* GaInO4Zn in P2/m, V(In)–Si(Ga) pair, Ga and Zn ordered in rows, charge -1, spin 1/2, on the In site with 6 O at a mean 2.19 Å, about C1 symmetry, nucleus: Si with 4 O at 1.62 to 1.68 Å, part of the defect, 3.82 Å from the atom with the most spin: PBEsol on HSE06 geometries (remark: the isotropic part lacks core polarization) A_iso(²⁹Si) 0.33 MHz, ²⁹Si anisotropic hyperfine parameter b (with A∥ = a + 2b) -0.17 MHz
* c-Si, V(Si)–Sb(Si) pair, charge -2, spin 1/2, about D3d symmetry, nucleus: Si with 4 Si at 2.35 to 2.36 Å, 3.92 Å from the atom with the most spin, mean of 12 alike: DD-PBE0 on HSE06 geometries (remark: probably depends on the cell's size; sensitive to the k-mesh; rough, as it's sensitive to the k-mesh; the isotropic part lacks core polarization) A_iso(²⁹Si) -7.43 MHz, ²⁹Si anisotropic hyperfine parameter b (with A∥ = a + 2b) -0.43 MHz
* α-quartz O2Si, Ga(Si)–B(Si) pair, charge -1, spin 1/2, about C1 symmetry, nucleus: Si with 4 O at 1.59 to 1.63 Å, 3.77 Å from the atom with the most spin: PBEsol on HSE06 geometries (remark: the isotropic part lacks core polarization) A_iso(²⁹Si) 0.66 MHz, ²⁹Si anisotropic hyperfine parameter b (with A∥ = a + 2b) -0.27 MHz
* 4H-SiC in P63mc, F on C's site next to a vacancy of Si, 4H polytype, charge -2, spin 1/2, on the hexagonal site of Si and the quasi-cubic site of C, about C1 symmetry, nucleus: Si with 4 C at 1.83 to 1.92 Å, 1.83 Å from the atom with the most spin: r2SCAN on HSE06 geometries (remark: the isotropic part lacks core polarization) A_iso(²⁹Si) 30.5 MHz, ²⁹Si anisotropic hyperfine parameter b (with A∥ = a + 2b) 0.83 MHz
* β-N4Si3, O(N)–C(Si) pair, charge 0, spin 1/2, on the N site with 3 Si at a mean 1.73 Å, about Cs symmetry, nucleus: Si with 4 N at 1.73 to 1.74 Å, 4.68 Å from the atom with the most spin, mean of 2 alike: r2SCAN on HSE06 geometries (remark: the isotropic part lacks core polarization) A_iso(²⁹Si) -5.15 MHz, ²⁹Si anisotropic hyperfine parameter b (with A∥ = a + 2b) 0.13 MHz
* N2OSi2 in Cmc21, V(N)–F(O) pair, charge -1, spin 1/2, about C1 symmetry, nucleus: Si with 1 F at 1.68 Å, 2 N at 1.82 Å and 1 Si at 2.51 Å, with the most spin: HSE (remark: the isotropic part lacks core polarization) A_iso(²⁹Si) -260 MHz, ²⁹Si anisotropic hyperfine parameter b (with A∥ = a + 2b) -28.9 MHz
* zincblende Si0.5Ge0.5 in F-43m, V(Si)–V(Ge) pair, an ordered alloy, charge +1, spin 1/2, about Cs symmetry, nucleus: Si with 3 Ge at 2.42 to 2.54 Å, 3.65 Å from the atom with the most spin, mean of 2 alike: r2SCAN on HSE06 geometries (remark: the isotropic part lacks core polarization) A_iso(²⁹Si) -34.4 MHz, ²⁹Si anisotropic hyperfine parameter b (with A∥ = a + 2b) -1.85 MHz